Simulation summary

Y2Ir2Sn (No. 15) was studied in r²SCAN+rVV10, where its ωp,a equals 2.26 eV, its Drude plasma frequency for E ∥ b equals 2.60 eV, its plasma energy along the c direction equals 2.86 eV and its free-carrier plasma frequency along the direction where it is highest equals 2.91 eV.

Within r²SCAN+rVV10, KPb4S5 (No. 12) is found to have an ωp,a of 1.41 eV, a Drude plasma frequency for E ∥ b of 2.28 eV, a plasma energy along the c direction of 1.89 eV and a free-carrier plasma frequency along the direction where it is highest of 2.28 eV.

Within r²SCAN+rVV10, monoclinic tantalum ditelluride (No. 12) is found to have an ωp,a of 1.44 eV, a Drude plasma frequency for E ∥ b of 3.42 eV, a plasma energy along the c direction of 1.46 eV and a free-carrier plasma frequency along the direction where it is highest of 3.42 eV.

NiAs-type nickel(II) telluride was studied in r²SCAN+rVV10, where its ωp,a equals 5.28 eV, its Drude plasma frequency for E ∥ b equals 5.28 eV, its plasma energy along the c direction equals 6.45 eV and its free-carrier plasma frequency along the direction where it is highest equals 6.45 eV.